First-principles data

formula & symmetry & case & theory & remark & result \\
\hline
cubic Rb$_{2}$LiVF$_{6}$ & No. 225 & - & hybrid DFT (HSE06) & - & largest spin moment on one atom 1.867 μB \\
rhombohedral Ag$_{6}$AsPS$_{6}$ & No. 146 & - & AM05 & doubtful: it includes the strain energy of another functional's geometry & energy of mixing from Ag3AsS3 and Ag3PS3 in the R3c structure 0.122 meV/atom \\
monoclinic YLuTa$_{2}$O$_{8}$ & No. 5 & - & HSE06@PBE & - & theoretical widest gap near the Fermi level 6.009 eV; theoretical gap between filled and empty levels 6.009 eV \\
rhombohedral Y$_{2}$GeCl$_{2}$ & No. 166 & two-dimensional structure, 1-layer-thick film & HSE06+D3 & - & electron affinity 3.9 eV \\